Simulation summary

According to rev-vdW-DF2, the reaction AlI2* + CuCl* → AlClI2* + Cu* on Al-terminated θ-CuAl2(001) has a Cu-Cl bond length in the transition state (breaking bond) of 3.16 angstrom, a TS Al···Cl distance (bond formation) of 2.90 angstrom, a magnitude of the imaginary vibrational wavenumber at the saddle point, slab kept rigid of 104 cm^-1, a net Bader charge on the adsorbate in the activated complex of -1.94 e and a zero-point energy contribution to the forward activation barrier of -0.02 eV.

At the rev-vdW-DF2 level, the reaction CuCl* + Zn* → ZnCl* + Cu* on Cu(111) (remark: the saddle is only one stage's, and another may be higher; DFT didn't follow the whole path) shows a Cu-Cl bond length in the transition state (breaking bond) of 2.10 angstrom, a TS Cl···Zn distance (bond formation) of 4.17 angstrom, a magnitude of the imaginary vibrational wavenumber at the saddle point, slab kept rigid of 27 cm^-1, a net Bader charge on the adsorbate in the activated complex of -0.04 e and a zero-point energy contribution to the forward activation barrier of 0.00 eV.